DFT results

Ga-doped zinc-blende Al0.83Sc0.17N (50% of cations replaced), no applied stress, one SQS realization with cell contents Ga24Al16Sc8N48 | r²SCAN (remark: the same calculation in HSE06 missed its lab check) | calculated band gap (counting any defect levels): 3.35 eV
cubic GaSb (gallium antimonide) [F-43m], silicon replacing gallium at the intrinsic stacking fault on the (111) plane, q = +1 | r²SCAN (remark: not checked against measurements) | segregation energy (on the site nearest the fault plane, negative if bound, from the side of the polar fault on which the guest's energy is lower): -0.007 eV
Si0.5Ge0.5(100)-(2×1):Cl (1 Cl per dimer atom), reaction GeH4 → GeH3* + H*, 1.22 nm² surface unit cell | rev-vdW-DF2//r2SCAN+rVV10 (remark: not checked against measurements; one random arrangement of the alloy) | reaction energy (from the separated reactants to the adsorbed products): 0.37 eV
Ru adatoms on Ru(10-11), 0.93 nm² surface supercell | rev-vdW-DF2 | work function (1.1 per nm²): 4.82 eV | mean Bader charge per adsorbate (1.1 per nm²): -0.06 e | work function (15.1 per nm²): 5.19 eV | mean Bader charge per adsorbate (15.1 per nm²): -0.04 e
Si(nPr)Cl3 adsorbed on amorphous Al2O3 with 7.2 OH per nm², undissociated, 0.90 molecules/nm² | r2SCAN+rVV10 (remark: one small patch, and a learned potential made the glass; the surface is metastable, as it has a lower form; at best metastable, as a reacted form is lower in r2SCAN+rVV10; a bond of the surface opens) | deformation energy of the surface: 0.92 eV | deformation energy of the adsorbate: 2.67 eV | interaction energy of the deformed adsorbate and surface: -4.54 eV | nonlocal dispersion term of the adsorption energy: -0.50 eV
fcc Ir(111) roughened by a compact island of about half a monolayer of its own atoms, surface unit cell of area 102 Å² | PBEsol + Boltzmann transport (remark: the same calculation in r2SCAN missed its lab check) | diffuseness 1 - p of electron scattering (share of drift momentum lost, 0 if specular): 0.819 | added resistivity times thickness per surface of a thick film: 4.81 μΩ cm nm
bond-breaking step that turns adsorbed NH2 into adsorbed NH plus hydrogen adatom on Al/Co-terminated CoAl(110) | r2SCAN+rVV10//rev-vdW-DF2 (remark: not checked against measurements; the slab's lower magnetic state isn't used) | reaction energy (each species adsorbed separately): -0.66 eV
amorphous In-Ga-Zn-O (In:Ga:Zn = 1:1:2), Ga atom (bonded to 4 O; 3.45 Å from the defect) at an O vacancy holding one H (charge -1; as H on metal; the missing O was bonded to 1 In, 1 Ga and 2 Zn; nearest metals Zn at 2.1 Å, In at 2.3 Å, Zn at 2.3 Å, Ga at 2.5 Å and Ga at 3.4 Å) | HSE06 on r2SCAN geometries (remark: such values missed their lab check; a learned potential made the glass; metals trap two of the electrons, and in HSE06 such forms are almost never as stable as charge +1; includes a lasting rearrangement of the glass) | quadrupole coupling C_Q of ⁷¹Ga: 29.1 MHz
gas-phase formation of NbClI4 and AlCl2I from NbI5 and AlCl3 via ligand exchange | collision-limit rate theory on r2SCAN-D4//ωB97X-D3(BJ) (remark: not checked against measurements; no saddle was found, and the real rate may be far lower) | log10 of an upper bound on the rate constant in cm³ molecule⁻¹ s⁻¹ (100 °C, high-pressure limit): -9.7 | log10 of an upper bound on the rate constant in cm³ molecule⁻¹ s⁻¹ (200 °C, high-pressure limit): -9.7 | log10 of an upper bound on the rate constant in cm³ molecule⁻¹ s⁻¹ (300 °C, high-pressure limit): -9.6 | log10 of an upper bound on the rate constant in cm³ molecule⁻¹ s⁻¹ (400 °C, high-pressure limit): -9.6
thermal ALD of WSi2 on the Si-terminated (112) face of WSi2 in its tetragonal structure (WOF4 pulse then Si2H6 pulse), doses: 10 Pa for 2 s then 100 Pa for 10 s, with 5 s purges | a mean-field microkinetic model on optB88-vdW//rev-vdW-DF2 (worse than guessing on published processes) (remark: this model missed its lab check; some by-products' volatility is assumed; saturation is unsure, as dense layers rebuild the surface; no growth of WSi2, with solid SiO2 favoured; that may be false, as this functional puts deposition too far uphill; not yet steady) | net Si growth per cycle (200 °C): 0.24 atoms/nm² | net W growth per cycle (200 °C): 0.12 atoms/nm²
α-cristobalite SiO2(101) slab with single (Q3) silanols at a coverage of 4.9 nm⁻², surface O atom (bonded to Si, and to Hf of the adsorbate; 0.3 Å below the adsorbate-free surface's top heavy atom) beside the adsorbed product of the step O-Hf(NEt2)3* + NH3 → O-Hf(NH2)(NEt2)2* + HNEt2 (earlier: Hf(NEt2)4 binds at O-H and loses NEt2 as HNEt2), adsorbed at an areal density of 0.61/nm² | r2SCAN on r2SCAN+rVV10 geometries (remark: the product may have lower forms) | Bader charge of O (ground state): -1.49 e | Bader charge of O (with the core hole, counting its charge): -0.84 e
hydroxylated (001) surface of anatase TiO2, bearing 4.7 terminal OH groups per square nanometre, reaction O-H* + O-Ti(NMe2)3* → (O)2Ti(NMe2)2* + HNMe2 (later ligand exchange; following O-H* + Ti(NMe2)4 → O-Ti(NMe2)3* + HNMe2; the grafted Ti is bonded to one O of the surface), surface cell area 1.28 nm² | rev-vdW-DF2//r2SCAN+rVV10 (remark: r2SCAN+rVV10 missed its lab check on barriers; may be largely strain) | activation barrier (from an intermediate): 0.07 eV | reverse barrier (from the adsorbed products): 0.28 eV | overall barrier (largest rise from any state to a later one, desorption included): 0.25 eV